ordered CdS₀.₅Se₀.₂₅Te₀.₂₅ in P3m1 by r²SCAN+rVV10 -> mh* (harmonic average over directions) 0.274 m0